Computed values

BaCaTe2 (P4/mmm), on the lattice of SrCaTe2 by LDA+SOC => calculated band gap 0.82 eV
ordered AlP0.4As0.2Sb0.4 (R3m) by HSE06 hybrid DFT => calculated band gap 0.97 eV
Na2MgZrTe4 (P2/m) by r2SCAN meta-GGA => calculated band gap 0.42 eV
ditantalum pentoxide (Ta2O5) (Cmmm), +0.8% biaxial strain in the (010) plane by r2SCAN meta-GGA => calculated band gap 2.61 eV [expt.: unstrained Ta2O5 (phase not stated): band gap 3.9 eV]
VB3 (R-3m) by r2SCAN+rVV10 => calculated band gap 0.00 eV
BeZnTe2 (R3m), +4.5% biaxial strain in the (0001) plane, other dimensions held by HSE06 hybrid DFT => calculated band gap 2.51 eV
Sr2MgIn3 (Cm) by DFT (PBEsol) => calculated band gap 0.00 eV
Ba2Rh2Zn (Immm) by DFT (PBEsol) => calculated band gap 0.00 eV
Ba2Ag2SeTeF2 (P4mm) by DFT-LDA => calculated band gap 1.07 eV
beta-mercury diiodide, at 2 GPa by DFT-LDA => calculated band gap 1.38 eV [expt.: HgI2 (β, Cmc21) at ambient pressure: band gap 2.39 eV]
Mn3Sn2Al (Cmmm) by PBEsol+SOC (remark: not the ground state) => calculated band gap 0.00 eV
ordered Al0.25In0.375Ga0.375N (P3m1) by HSE06 hybrid DFT => calculated band gap 1.35 eV